{"formula": "CsSrCl3 (cesium strontium chloride)", "sg": "No. 1", "case": "using the CsSrBr3 cell parameters", "xc": "PBE0@PBE", "theoretical band gap [eV]": 6.63}
{"formula": "InN2Sc", "sg": "No. 166", "case": "uniaxial strain ε = +2.4% along [1-100]", "xc": "GW (G0W0 from PBE)", "theoretical band gap [eV]": 2.49}
{"formula": "HfS4Sn", "sg": "No. 164", "xc": "PBE0", "theoretical band gap [eV]": 2.45}
{"formula": "Mo2O6Rb", "sg": "No. 227", "xc": "GGA-PBE", "theoretical band gap [eV]": 0.00}